First-principles data

crystal; symmetry; case; functional; result; experiment
Mg₂Cd₃SSe₄; R3m; (11-20) surface, 8.4 Å thick film; HISS; calculated band-gap energy 3.13 eV; -
Fe8Co4SiGe3; P-43m; -; hybrid DFT (HSE06); calculated band-gap energy 0.00 eV; -
ordered Ga₀.₃₇₅Al₀.₆₂₅As; Pm; silicon incorporated on the aluminum sublattice (site 2 of 5), 1/10 substitution; DFT (PBEsol); substitution energy 1.64 eV; -
Hf₃Zr₄CN₆; P1; oxygen incorporated on the nitrogen sublattice (site 1 of 6), 1/12 substitution; hybrid DFT (HSE06); average DOS within approximately ±0.4 eV of the Fermi level 0.246 states/eV per atom; -
SrCuO2; Cmcm; Na substituting for Sr, 1 in 8; DFT (PBEsol); substitution energy 2.96 eV; -
Heusler MgNi2In; Fm-3m; Pb substituting for Mg, 1 in 8; PET-MAD-S 1.6 (machine-learned potential); substitution energy 1.43 eV; -
SrMgAl₂Si₂; P-3m1; -; PET-MAD-S 1.6 (machine-learned potential); volume per atom 20.6 A^3/atom; -
yttrium hexaboride (YB₆); Pm-3m; (110) surface, 11.5 Å thick film; DFT (PBEsol); average DOS within approximately ±0.2 eV of the Fermi level 0.209 states/eV per atom; -
H4MnPO5F; P-1; -; DFT-LDA; maximum local spin moment 4.823 μB; -
Ca₂PtAu; P2₁/m; (110) surface, 10.2 Å thick film; r²SCAN+SOC; average DOS within approximately ±0.2 eV of the Fermi level 0.372 states/eV per atom; -
Rh₅Ge₃; Pbam; (100) surface, 10.8 Å thick film; DFT (r2SCAN); calculated band-gap energy 0.00 eV; bulk Rh5Ge3 (Pbam): band gap = 0 eV (a metal, no gap)
CaCoSi; P4/nmm; (100) surface, 13.5 Å film; r²SCAN+rVV10; work function Φ 3.47 eV; -
Al₈C₃N₄; R-3m; silver incorporated on the aluminum sublattice (next to 3 C), 1/24 substitution; DFT (r2SCAN); "cell parameter a 3.204 Å; lattice constant c 56.48 Å; doped-site bond distance d_avg, averaged over the 3 nearest neighbours 2.068 Å; ΔV_atom/V_atom 1.411 %"; -
Pt₂Cu₃; P4₂/m; -; optPBE-vdW; average DOS within approximately ±0.2 eV of the Fermi level 0.546 states/eV per atom; -
SrSiAs₂O₈; C2/m; -; DFT (r2SCAN); shortest interatomic distance d_min 1.654 Å; -
La₅Ag₃; P4/mmm; -; r²SCAN+D3(BJ); volume per atom 28.8 A^3/atom; -